Relaxed structures from a DFT study of these cases:
- an O vacancy with added H near the interface of amorphous Al2O3 on ZnO(11-20)
- an O vacancy near the interface of amorphous Al2O3 on ZnO(11-20)

They can include metastable forms and reference structures, such as a clean host or a free molecule. Learned potentials proposed many of the starting structures, and made any amorphous part.

A periodic cell (Al50HO138Zn64, charge +1), relaxed in r2SCAN:
253
Lattice="11.2082 0 0 0 10.4233 0 0 0 24.4161" pbc="T T T"
Zn 7.515 2.72 0.26
O 3.931 7.178 0.519
O 9.682 1.753 0.595
Zn 3.818 5.177 0.623
O 7.555 10.073 0.59
Zn 9.55 10.22 0.602
O 7.539 4.634 0.7
Zn 1.856 2.634 0.803
O 1.856 4.633 0.763
O 9.457 7.299 0.849
Zn 1.976 7.925 0.782
Zn 7.621 7.958 0.829
O 1.987 9.827 0.811
Zn 3.732 0.087 0.938
O 3.775 2.096 0.851
Zn 9.297 5.267 0.956
O 6.721 2.104 2.196
Zn 6.725 0.148 2.301
Zn 10.339 2.537 2.268
O 4.722 4.666 2.291
Zn 6.632 5.225 2.261
Zn 4.815 7.823 2.258
O 4.872 9.814 2.338
O 1.034 1.981 2.402
Zn 4.876 2.699 2.401
O 10.398 4.536 2.385
O 1.112 7.194 2.443
O 6.673 7.223 2.367
Zn 10.466 7.83 2.446
O 10.376 9.786 2.355
Zn 1.026 10.414 2.361
Zn 1.028 5.242 2.478
O 9.472 1.978 3.946
Zn 7.613 2.642 3.859
O 7.577 4.615 3.931
O 3.9 7.22 3.91
O 7.61 9.806 3.896
O 3.905 1.982 3.958
Zn 2.024 2.583 3.994
O 2.018 4.564 4.017
Zn 3.867 5.243 3.959
Zn 9.454 5.183 4.012
O 9.478 7.165 4.02
Zn 2.034 7.849 4.036
Zn 7.612 7.82 3.982
O 2.025 9.82 3.993
Zn 3.9 10.42 3.956
Zn 9.477 10.422 3.974
O 6.716 1.978 5.524
Zn 4.832 7.809 5.545
Zn 6.71 10.42 5.53
O 1.097 1.961 5.623
Zn 4.846 2.602 5.569
Zn 10.432 2.575 5.556
O 4.817 4.582 5.562
O 10.425 4.555 5.611
Zn 1.082 5.187 5.632
Zn 6.689 5.207 5.565
O 1.089 7.167 5.636
O 6.696 7.185 5.62
Zn 10.423 7.79 5.624
O 4.844 9.785 5.56
O 10.427 9.771 5.589
Zn 1.084 10.405 5.606
Zn 7.668 2.576 7.133
O 7.655 9.759 7.135
O 9.532 1.933 7.205
O 3.926 1.953 7.194
Zn 2.052 2.569 7.23
O 2.036 4.547 7.24
O 7.637 4.555 7.178
Zn 3.898 5.184 7.188
Zn 9.512 5.162 7.242
O 3.899 7.163 7.173
Zn 7.633 7.785 7.237
O 2.041 9.757 7.212
Zn 3.902 10.398 7.16
Zn 9.522 10.374 7.231
O 9.496 7.142 7.252
Zn 2.024 7.777 7.251
Zn 6.737 10.386 8.74
O 6.774 1.943 8.797
Zn 10.49 2.519 8.81
Zn 4.903 2.57 8.78
O 4.859 4.547 8.801
Zn 6.723 5.188 8.787
Zn 4.85 7.79 8.762
O 10.471 9.723 8.849
O 4.866 9.764 8.768
Zn 1.117 10.374 8.827
O 1.163 1.931 8.889
O 10.449 4.501 8.86
Zn 1.11 5.126 8.869
O 1.087 7.11 8.876
O 6.715 7.165 8.913
Zn 10.43 7.746 8.862
Zn 7.771 2.603 10.343
O 7.747 9.699 10.283
Zn 3.89 10.398 10.341
O 4.009 1.951 10.424
O 7.66 4.578 10.398
Zn 3.922 5.115 10.412
O 3.879 7.102 10.354
O 2.053 9.704 10.42
O 9.608 1.844 10.46
Zn 2.126 2.528 10.505
O 2.053 4.518 10.492
Zn 9.565 5.075 10.516
O 9.523 7.072 10.5
Zn 2.009 7.737 10.467
Zn 7.678 7.753 10.526
Zn 9.621 10.266 10.542
Zn 4.749 7.74 11.925
O 4.998 9.764 11.88
Zn 6.881 10.406 11.852
O 6.834 1.946 12.02
Zn 10.699 2.336 12.02
Zn 4.904 2.529 12.08
O 10.565 4.318 12.098
O 4.945 4.551 12.077
Zn 6.833 5.216 12.097
O 1.377 1.741 12.191
Zn 1.2 5.067 12.216
Zn 10.383 7.55 12.201
O 10.523 9.552 12.208
Zn 1.21 10.2 12.164
O 1.196 7.137 12.271
O 6.602 7.216 12.386
H 9.438 6.414 13.111
O 8.014 9.426 13.137
O 8.058 4.223 13.184
O 2.744 9.369 13.201
O 9.332 1.56 13.416
Al 7.808 2.508 13.426
O 2.513 4.126 13.374
O 3.759 6.771 13.402
O 3.85 1.554 13.456
Al 4.242 10.259 13.459
Al 4.028 5.015 13.571
Al 2.292 7.737 13.592
Al 9.756 4.765 13.689
Al 2.244 2.351 13.82
Al 6.906 8.267 13.83
Al 9.598 9.894 13.869
O 0.598 2.847 14.378
O 0.192 5.524 14.393
O 5.728 9.668 14.375
O 11.097 0.214 14.604
O 9.912 8.235 14.726
O 6.763 1.977 14.767
Al 10.417 1.912 14.854
O 4.926 4.23 14.856
O 9.531 3.658 15.11
O 1.375 8.118 15.105
Al 11.164 7.064 15.199
Al 1.269 4.312 15.345
O 7.364 7.429 15.337
Al 6.836 0.288 15.376
O 8.566 10.331 15.505
O 2.433 0.386 15.695
O 2.706 5.528 15.73
Al 1.001 9.855 15.728
O 2.534 2.973 15.776
Al 6.171 3.225 15.938
O 6.886 4.865 16.244
Al 8.913 7.79 16.191
Al 3.788 4.151 16.263
O 4.897 7.722 16.309
Al 6.209 6.495 16.477
O 10.141 1.763 16.614
O 10.248 6.653 16.637
Al 9.96 3.516 16.829
Al 3.168 1.505 16.872
O 4.67 2.681 16.922
O 0.345 4.339 16.909
O 6.284 0.104 17.014
Al 3.386 6.741 16.985
Al 9.443 0.135 17.103
O 11.094 9.696 17.207
O 7.304 2.738 17.317
O 4.576 5.4 17.442
O 8.68 8.78 17.626
Al 4.988 9.11 17.64
O 1.683 6.834 17.737
O 3.904 0.053 17.853
Al 7.434 4.583 17.915
Al 0.131 5.912 18.009
O 7.164 6.582 18.008
Al 7.005 1.265 18.217
O 9.195 4.438 18.163
O 2.143 1.619 18.428
O 3.864 7.866 18.427
O 8.649 0.716 18.617
O 2.782 4.182 18.836
Al 7.582 8.092 18.856
Al 11.1 9.022 18.877
Al 4.505 4.52 19.036
Al 1.314 3.074 19.096
O 10.649 7.308 19.139
O 6.137 9.127 19.112
Al 2.812 0.162 19.215
O 6.257 4.165 19.213
Al 2.341 7.662 19.166
O 1.624 9.257 19.314
O 10.851 2.396 19.352
O 0.384 4.761 19.428
Al 9.96 3.955 19.77
O 6.267 1.486 19.898
Al 9.671 1.264 20.085
O 10.376 9.955 20.193
O 8.628 2.776 20.303
Al 5.717 10.267 20.441
Al 6.956 3.14 20.522
O 2.163 6.653 20.503
O 8.13 7.744 20.486
Al 2.311 4.823 20.68
Al 9.769 6.969 20.676
O 3.912 10.317 20.655
O 4.181 4.752 20.776
O 1.776 3.05 20.861
O 9.459 5.233 20.921
O 6.859 4.392 21.801
O 11.024 7.648 21.776
O 6.633 9.664 21.828
O 1.377 0.181 22.022
O 10.134 1.188 21.969
Al 10.873 9.94 21.965
Al 5.269 5.094 22.109
O 5.445 6.855 22.143
Al 7.089 7.798 22.114
Al 1.644 1.989 22.207
Al 1.591 7.104 22.164
Al 3.131 10.126 22.346
O 1.817 5.277 22.375
Al 8.636 4.949 22.526
O 2.921 8.286 22.539
O 3.294 1.591 22.724
O 8.481 6.81 22.768
O 8.763 3.298 23.109
Al 10.108 2.277 23.375
Al 4.568 7.935 23.412
O 0.665 2.794 23.495
O 4.61 4.185 23.504
O 10.163 9.238 23.452
O 6.118 1.588 23.628
O 10.282 5.325 23.608
Al 10.218 7.377 23.568
O 4.51 9.822 23.576
Al 6.355 10.177 23.605
Al 4.547 2.408 23.677
Al 0.827 5.075 23.781
O 6.386 8.26 23.806
O 0.862 6.991 23.927

A periodic cell (Al50HO138Zn64, charge +3), relaxed in r2SCAN:
253
Lattice="11.2082 0 0 0 10.4233 0 0 0 24.4161" pbc="T T T"
Zn 7.527 2.711 0.249
O 3.894 7.179 0.53
O 9.65 1.789 0.555
O 7.537 4.641 0.644
Zn 3.798 5.175 0.614
O 7.536 10.08 0.6
Zn 9.529 10.252 0.598
O 3.76 2.116 0.837
Zn 1.834 2.639 0.759
O 1.828 4.644 0.767
Zn 1.962 7.949 0.806
O 1.974 9.852 0.779
O 9.425 7.331 0.864
Zn 7.59 7.988 0.867
Zn 3.719 0.108 0.954
Zn 9.269 5.303 1.001
O 6.715 2.113 2.178
Zn 10.332 2.55 2.238
Zn 6.629 5.216 2.225
Zn 1.022 0.008 2.34
Zn 6.71 0.159 2.316
O 4.719 4.669 2.271
Zn 4.801 7.819 2.267
O 4.865 9.812 2.334
O 10.372 9.806 2.332
O 1.024 1.996 2.372
Zn 4.869 2.703 2.387
O 10.395 4.547 2.385
O 1.101 7.201 2.45
O 6.654 7.21 2.379
Zn 10.462 7.852 2.449
Zn 1.026 5.247 2.498
Zn 7.609 2.646 3.84
Zn 9.472 0.006 3.949
O 3.906 1.98 3.947
O 9.469 1.983 3.916
O 7.578 4.617 3.909
O 3.902 7.217 3.928
O 7.609 9.803 3.895
Zn 2.028 2.583 3.959
O 2.033 4.562 4.013
Zn 3.883 5.239 3.954
Zn 9.452 5.189 4.01
O 9.476 7.169 4.016
Zn 7.608 7.817 3.976
Zn 2.041 7.854 4.031
O 2.027 9.823 3.968
Zn 3.904 10.418 3.956
O 6.718 1.975 5.508
Zn 10.444 2.581 5.504
Zn 6.701 5.202 5.548
Zn 6.712 10.418 5.526
O 1.104 1.964 5.6
Zn 4.849 2.602 5.551
O 4.83 4.581 5.567
O 10.445 4.557 5.598
Zn 1.105 5.187 5.622
O 1.106 7.167 5.642
O 6.704 7.179 5.621
Zn 4.841 7.802 5.556
Zn 10.445 7.793 5.595
O 4.85 9.778 5.56
O 10.44 9.771 5.556
Zn 1.095 10.411 5.577
Zn 7.675 2.574 7.101
O 7.666 9.766 7.145
O 9.543 1.938 7.165
O 3.934 1.954 7.189
Zn 2.067 2.573 7.189
O 2.067 4.549 7.231
O 7.662 4.552 7.171
Zn 3.932 5.183 7.199
Zn 9.529 5.166 7.211
O 9.523 7.143 7.239
O 3.933 7.162 7.218
Zn 2.065 7.789 7.223
Zn 7.661 7.792 7.204
O 2.048 9.765 7.195
Zn 3.914 10.399 7.153
Zn 9.53 10.383 7.17
Zn 10.514 2.578 8.714
Zn 6.731 10.384 8.738
O 6.777 1.938 8.768
Zn 4.916 2.582 8.754
O 4.897 4.558 8.833
Zn 1.166 5.152 8.845
Zn 6.76 5.186 8.776
Zn 10.488 7.734 8.797
Zn 4.914 7.781 8.79
O 10.477 9.713 8.81
O 4.874 9.753 8.763
Zn 1.125 10.388 8.793
O 1.166 1.946 8.873
O 10.493 4.55 8.853
O 1.15 7.136 8.898
O 6.783 7.161 8.899
Zn 7.717 2.594 10.32
Zn 3.939 10.397 10.339
O 9.58 1.919 10.368
O 4.053 1.954 10.421
Zn 2.196 2.562 10.422
O 7.689 4.568 10.415
Zn 2.222 7.762 10.387
O 2.078 9.722 10.391
O 7.683 9.73 10.357
Zn 9.522 10.376 10.358
O 2.147 4.546 10.462
Zn 4.03 5.143 10.472
Zn 9.585 5.07 10.498
O 4.059 7.124 10.474
O 9.581 7.086 10.545
Zn 7.719 7.769 10.482
Zn 10.743 2.351 11.817
Zn 10.742 7.951 11.762
O 4.925 9.739 11.926
O 6.837 1.967 12.04
Zn 6.766 10.361 11.976
O 1.375 1.853 12.146
Zn 4.886 2.537 12.105
O 10.62 4.347 12.078
Zn 1.255 5.094 12.113
Zn 6.889 5.099 12.125
Zn 4.912 7.739 12.125
O 10.536 9.834 12.078
Zn 1.321 10.326 12.105
O 4.963 4.559 12.214
O 1.249 7.146 12.182
O 6.847 7.095 12.38
H 9.533 6.478 13.153
O 2.662 9.415 13.243
O 8.063 9.428 13.164
O 8.267 4.238 13.259
O 3.743 1.613 13.415
O 9.35 1.65 13.389
Al 7.779 2.552 13.444
O 2.437 4.221 13.456
O 3.727 6.803 13.467
Al 4.174 10.32 13.522
Al 2.246 7.766 13.556
Al 9.544 10.264 13.612
Al 4.002 5.049 13.708
O 9.575 7.279 13.701
Al 2.183 2.434 13.785
Al 10.064 4.204 13.823
Al 7.69 7.835 13.755
O 0.427 2.903 14.308
O 0.117 5.402 14.394
O 5.599 9.935 14.423
O 11.037 0.139 14.566
O 6.787 2.016 14.781
O 1.048 8.071 14.913
Al 10.391 1.815 14.992
O 4.877 4.278 15.009
Al 10.916 6.944 15.013
O 9.489 3.447 15.338
Al 6.827 0.277 15.364
Al 1.313 4.343 15.351
O 7.474 7.293 15.403
O 8.626 10.403 15.452
O 2.383 0.262 15.705
O 2.445 2.909 15.709
Al 0.938 9.77 15.706
O 2.702 5.506 15.808
Al 6.091 3.184 15.942
O 4.901 7.695 16.304
O 6.923 4.785 16.375
Al 3.663 4.059 16.488
Al 6.117 6.374 16.535
O 10.19 6.704 16.554
O 10.342 1.622 16.746
Al 3.149 1.384 16.843
O 4.633 2.537 16.847
Al 8.586 7.338 16.806
O 0.38 4.37 16.936
Al 10.108 3.361 17.012
Al 3.432 6.741 17.014
O 6.352 10.397 17.029
Al 9.445 0.03 17.112
O 11.091 9.565 17.168
O 7.245 2.562 17.327
O 4.677 5.441 17.472
Al 5.027 9.096 17.616
O 8.72 8.812 17.738
O 3.915 0.005 17.85
O 1.736 6.87 17.764
Al 7.488 4.209 17.933
O 7.262 6.801 17.929
Al 0.23 5.925 18.027
O 9.236 4.401 18.191
Al 6.98 1.12 18.277
O 2.11 1.524 18.397
O 2.935 3.984 18.377
O 3.944 7.838 18.473
O 8.667 0.704 18.623
Al 11.125 8.974 18.863
Al 1.418 3.044 19.021
Al 4.525 4.501 19.02
Al 7.557 8.261 18.983
O 10.622 7.247 19.113
Al 2.824 0.124 19.218
O 6.272 4.119 19.229
Al 2.418 7.676 19.209
O 6.111 9.22 19.18
O 10.883 2.462 19.288
O 1.638 9.229 19.314
O 0.552 4.774 19.462
Al 10.011 3.979 19.823
Al 9.704 1.273 20.047
O 6.281 1.478 19.96
O 10.404 9.951 20.147
O 8.652 2.8 20.26
O 2.123 6.692 20.541
O 8.119 7.761 20.536
Al 5.678 10.302 20.536
Al 6.981 3.114 20.588
O 4.051 4.794 20.688
Al 9.753 6.985 20.699
O 3.885 10.317 20.68
O 1.872 3.071 20.785
Al 2.159 4.889 20.77
O 9.508 5.245 20.957
O 6.805 4.417 21.789
O 11.003 7.706 21.767
O 10.136 1.203 21.901
O 6.626 9.662 21.872
Al 10.864 9.943 21.938
O 1.364 0.2 21.989
Al 5.193 5.111 22.052
O 5.399 6.869 22.133
Al 1.654 2.006 22.159
Al 1.542 7.162 22.205
Al 7.055 7.798 22.167
O 1.728 5.32 22.419
Al 3.1 10.141 22.378
Al 8.626 4.966 22.578
O 2.886 8.306 22.567
O 3.285 1.599 22.711
O 8.47 6.824 22.78
O 8.733 3.278 23.026
Al 10.097 2.283 23.326
O 0.654 2.782 23.434
O 4.535 4.199 23.442
Al 4.537 7.943 23.435
O 10.126 9.279 23.434
O 6.104 1.601 23.613
O 10.236 5.324 23.643
Al 10.167 7.43 23.593
O 4.493 9.832 23.585
Al 6.332 10.187 23.633
Al 4.533 2.424 23.665
Al 0.771 5.14 23.844
O 6.349 8.246 23.837
O 0.799 7.04 23.95

A periodic cell (Al50HO138Zn64, charge +3), relaxed in r2SCAN:
253
Lattice="11.2082 0 0 0 10.4233 0 0 0 24.4161" pbc="T T T"
Zn 7.542 2.703 0.245
O 9.661 1.783 0.548
O 3.909 7.173 0.523
Zn 3.815 5.169 0.61
O 7.549 10.071 0.599
Zn 9.541 10.245 0.593
O 7.547 4.624 0.662
O 3.772 2.109 0.825
Zn 1.846 2.633 0.755
O 1.842 4.639 0.765
Zn 1.977 7.944 0.809
O 1.986 9.846 0.778
Zn 3.731 0.1 0.945
O 9.438 7.323 0.858
Zn 7.602 7.978 0.867
Zn 9.279 5.295 0.988
O 6.716 2.104 2.175
Zn 10.336 2.547 2.234
Zn 6.634 5.208 2.234
Zn 1.028 0.003 2.336
Zn 6.713 0.152 2.311
O 4.722 4.663 2.275
Zn 4.807 7.812 2.27
O 4.867 9.805 2.333
O 10.378 9.799 2.329
O 1.028 1.992 2.365
Zn 4.871 2.696 2.384
O 10.399 4.545 2.385
O 1.107 7.196 2.448
O 6.661 7.204 2.379
Zn 1.031 5.242 2.495
Zn 10.466 7.846 2.451
Zn 7.608 2.641 3.835
Zn 9.472 0.002 3.944
O 3.901 1.976 3.941
O 9.467 1.98 3.91
O 7.577 4.613 3.921
O 3.903 7.213 3.931
O 7.609 9.797 3.892
Zn 2.023 2.579 3.959
O 2.03 4.559 4.018
Zn 3.88 5.236 3.956
Zn 9.453 5.186 4.009
O 9.48 7.166 4.021
Zn 2.04 7.85 4.035
Zn 7.61 7.811 3.981
O 2.025 9.819 3.968
Zn 3.901 10.413 3.954
O 6.706 1.972 5.497
Zn 4.838 2.599 5.548
Zn 10.433 2.58 5.504
Zn 6.703 10.414 5.517
O 1.093 1.963 5.597
O 4.821 4.579 5.576
O 10.434 4.558 5.608
Zn 1.095 5.187 5.622
Zn 6.693 5.2 5.555
O 1.102 7.166 5.646
O 6.701 7.175 5.625
Zn 4.836 7.8 5.564
Zn 10.438 7.791 5.61
O 4.84 9.776 5.564
O 10.431 9.769 5.555
Zn 1.086 10.408 5.574
Zn 7.658 2.573 7.089
O 7.651 9.76 7.137
O 9.523 1.94 7.16
O 3.914 1.954 7.181
Zn 2.047 2.573 7.19
O 2.05 4.55 7.24
O 7.646 4.552 7.189
Zn 3.915 5.186 7.202
Zn 9.515 5.172 7.219
O 3.926 7.164 7.227
Zn 2.055 7.789 7.234
Zn 7.654 7.787 7.214
O 2.037 9.765 7.193
Zn 3.901 10.397 7.157
Zn 9.515 10.382 7.167
O 9.519 7.147 7.261
O 6.739 1.941 8.747
Zn 10.488 2.575 8.715
Zn 6.707 10.384 8.718
Zn 4.876 2.586 8.754
Zn 1.13 5.157 8.84
Zn 6.732 5.179 8.783
Zn 10.486 7.746 8.835
Zn 4.887 7.784 8.813
O 10.46 9.721 8.798
O 4.851 9.756 8.778
Zn 1.105 10.391 8.785
O 1.139 1.951 8.871
O 10.459 4.548 8.875
O 4.864 4.565 8.855
O 1.147 7.136 8.906
O 6.759 7.149 8.904
Zn 7.696 2.583 10.283
O 7.668 9.723 10.327
O 9.544 1.905 10.357
O 4.006 1.957 10.411
Zn 2.144 2.548 10.441
Zn 2.169 7.785 10.426
O 2.042 9.743 10.392
Zn 9.521 10.344 10.373
Zn 3.902 10.395 10.355
O 2.08 4.539 10.477
O 7.665 4.555 10.456
Zn 9.554 5.108 10.505
Zn 3.95 5.176 10.462
O 4.031 7.151 10.508
Zn 7.714 7.766 10.473
O 9.575 7.096 10.554
Zn 10.677 2.303 11.828
Zn 6.726 10.355 11.908
O 6.792 1.969 11.995
Zn 6.727 5.173 12.028
Zn 10.592 7.838 11.995
O 4.892 9.767 11.957
Zn 4.839 2.554 12.081
O 10.512 4.322 12.126
Zn 1.222 5.129 12.111
O 10.469 9.81 12.077
Zn 1.232 10.308 12.101
O 1.32 1.856 12.173
O 4.866 4.572 12.202
O 1.226 7.152 12.207
Zn 4.916 7.776 12.161
O 6.894 7.119 12.375
O 2.615 9.433 13.211
O 7.888 9.525 13.233
O 3.715 1.644 13.399
O 9.313 1.618 13.392
Al 7.717 2.43 13.421
O 7.894 4.247 13.424
O 2.391 4.243 13.486
O 3.731 6.82 13.482
Al 4.106 10.344 13.55
Al 2.245 7.782 13.567
Al 3.969 5.061 13.742
Al 7.837 7.831 13.733
Al 9.524 10.103 13.676
Al 2.165 2.438 13.804
Al 10.312 4.233 13.882
O 9.683 7.757 13.86
O 0.404 2.94 14.326
H 7.724 4.549 14.342
O 0.201 5.517 14.399
O 5.435 9.931 14.544
O 11.045 0.153 14.551
O 6.779 1.929 14.786
Al 10.35 1.796 14.937
O 4.89 4.225 14.984
Al 10.902 7.076 14.985
O 1.132 8.099 14.975
Al 6.817 0.17 15.328
O 9.459 3.548 15.263
Al 1.39 4.418 15.353
O 7.508 7.222 15.362
O 8.64 10.345 15.461
O 2.386 0.323 15.649
O 2.45 2.937 15.709
Al 0.961 9.798 15.691
O 2.79 5.522 15.789
Al 6.083 3.11 15.934
O 6.958 4.743 16.284
O 4.955 7.677 16.308
Al 3.697 4.046 16.495
Al 6.164 6.355 16.488
O 10.237 6.703 16.55
O 10.28 1.673 16.689
Al 3.166 1.375 16.831
O 4.638 2.509 16.847
Al 8.627 7.332 16.767
Al 10.117 3.416 16.935
O 0.399 4.397 16.89
Al 3.488 6.741 17.014
O 6.393 10.37 17.031
Al 9.455 0.03 17.104
O 11.114 9.612 17.169
O 7.248 2.559 17.313
O 4.735 5.417 17.454
Al 5.061 9.087 17.597
O 1.782 6.852 17.749
O 8.736 8.792 17.725
O 3.918 10.397 17.811
Al 7.5 4.219 17.892
O 7.316 6.741 17.893
Al 0.253 5.942 17.992
O 9.25 4.388 18.157
Al 7.014 1.109 18.26
O 2.144 1.52 18.39
O 2.968 3.986 18.364
O 3.977 7.823 18.47
O 8.698 0.699 18.615
Al 11.151 8.985 18.854
Al 1.444 3.039 19.019
Al 4.556 4.504 19.015
Al 7.578 8.217 18.961
O 10.663 7.256 19.101
Al 2.855 0.111 19.201
O 6.301 4.116 19.206
Al 2.443 7.664 19.196
O 6.136 9.184 19.171
O 10.921 2.443 19.296
O 1.667 9.22 19.298
O 0.572 4.766 19.422
Al 10.04 3.968 19.79
O 6.31 1.463 19.941
Al 9.732 1.268 20.044
O 10.428 9.947 20.145
O 8.68 2.795 20.244
O 2.141 6.686 20.532
O 8.143 7.736 20.518
Al 5.712 10.282 20.519
Al 7.009 3.107 20.564
O 4.079 4.792 20.68
Al 9.787 6.98 20.679
O 3.917 10.308 20.661
O 1.901 3.075 20.779
Al 2.187 4.888 20.767
O 9.543 5.238 20.932
O 6.829 4.407 21.768
O 11.025 7.701 21.76
O 10.151 1.194 21.901
O 6.653 9.65 21.863
Al 10.885 9.938 21.936
O 1.388 0.196 21.977
Al 5.221 5.101 22.047
Al 1.679 2.002 22.15
O 5.422 6.859 22.126
Al 1.564 7.16 22.198
Al 7.077 7.787 22.158
O 1.754 5.318 22.415
Al 3.127 10.136 22.361
Al 8.661 4.96 22.548
O 2.91 8.302 22.553
O 3.312 1.593 22.693
O 8.49 6.811 22.769
O 8.756 3.28 23.02
Al 10.115 2.278 23.321
O 0.675 2.771 23.426
O 4.56 4.192 23.437
Al 4.558 7.935 23.428
O 10.144 9.272 23.43
O 6.125 1.593 23.607
O 10.259 5.322 23.634
Al 10.184 7.423 23.587
O 4.513 9.825 23.577
Al 6.352 10.178 23.625
Al 4.554 2.415 23.657
Al 0.793 5.142 23.84
O 6.37 8.237 23.829
O 0.821 7.039 23.944
